Calculated properties

Q: What does ωB97M-V/SMD//B3LYP-D4 give for the first transition state for In–P bond cleavage in In(OH)2(H2O)-PH2 (InP cluster model) by HF in water (1 further explicit water, etchant at 1 mol/L, a path on which the metal first binds the new group; at this point: H transfer)?
A: The Wiberg bond index (WBI) for the In-P bond to the departing group is 0.68, the IAO charge on the central In atom is 1.45 e and the IAO partial charge of the leaving phosphorus atom is 0.00 e.